Computed values

[DFT-r2SCAN] Mn23Lu6 (Fm-3m): site moments (Lu) = 0.12 μB
[r2SCAN+U] ULiNaCl6 (P-31c): energy of formation = -2.10 eV per atom